Calculated properties

HSE06 hybrid DFT predicts that Hg2 Se4 Te1 Zn3 in R3m (ε_biax = +0.5% in the (0001) plane) has a computed bandgap of 0.66 eV.